formula; case; functional; remark; result
α-cristobalite SiO2(101) surface with 4.9 single silanol groups per nm²; "band of the Si-O stretch of OH bonded to Si (mixed with the bend of OH bonded to Si; antisymmetric Si-O stretch of OH bonded to Si; 5 modes per cell) at the reacting site before the step Si-O-H* + HfCl4 → Si-O-HfCl3* + HCl (earlier: SiCl4 binds at O-H and loses Cl as HCl, then H2O replaces the grafted group's Cl with OH, releasing HCl (three times)), cell area 1.6 nm²"; r2SCAN+rVV10; -; "mean length of the stretching bonds 1.630 Å; Cartesian force constant between the bond's two atoms (along the bond) 26.1 eV/Å²; share of the named motion in the band 59 %"
a-InGaZnO4 (6.9 OH/nm²); "band of the antisymmetric C-H stretch of CH3 bonded to N (the lower in wavenumber of 2 such; 2 modes per cell) at the reacting site before the step O-H* + O-SiMe2(NMe2)* → (O)2SiMe2* + HNMe2 (earlier: SiMe2(NMe2)2 binds at O-H and loses NMe2 as HNMe2), cell area 1.2 nm²"; r2SCAN+rVV10; one small patch, and a learned potential made the glass; "mean length of the stretching bonds 1.098 Å; Cartesian force constant between the bond's two atoms (along the bond) 28.5 eV/Å²"
Cl/Si(001)-(2×1); "band of the Ge-Si stretch of Si bonded to three Cl and Ge (mixed with the symmetric Si-Cl stretch of Cl bonded to Si; skeletal bend at Si bonded to three Cl and Ge; one mode per cell) at the reacting site after the step SiCl2(g) + Cl* → SiCl3* (at a surface Ge atom next to Si), cell area 2.4 nm²"; PBEsol; the product may have lower forms; mean length of the stretching bonds 2.396 Å
bare Ru(0001) surface; band of the Ni-C stretch of C bonded to Ni and O (one mode per cell) at the reacting site after the step Ni(CO)4 → Ni(CO)3* + CO*, cell area 1.0 nm²; PBEsol; the product may have lower forms; mean length of the stretching bonds 1.759 Å
β-Si3N4(0001) with surface densities of 6.0 nm⁻² for NH2 and 6.0 nm⁻² for NH; band of the N-H stretch of NH bonded to two Si (one mode per cell) at the reacting site before the step N-HfCl(NH2)2* + NH3 → N-Hf(NH2)3* + HCl (earlier: HfCl4 binds at N-H and loses Cl as HCl, then NH3 replaces the grafted group's Cl with NH2, releasing HCl (twice)), cell area 1.5 nm²; rev-vdW-DF2; -; mean length of the stretching bonds 1.028 Å